Calculated properties

crystal; case; method; remark; result
monoclinic gallia; complex of a carbon dopant on an oxygen site and a lithium dopant on a gallium site; PBE0; C_O–Li_Ga(-2) has rearranged away from the named sites; binding energy of the complex (C_O⁰ + Li_Ga²⁻ -> (C_O–Li_Ga)²⁻, isolated defects minus complex) -0.34 eV
m-hafnium dioxide; complex of a scandium dopant on a hafnium site and a strontium dopant on a hafnium site; HSE06; -; "binding energy of the complex (EF at midgap, isolated defects minus complex) -0.33 eV; binding energy of the complex (EF at the CBM, isolated defects minus complex) -0.33 eV"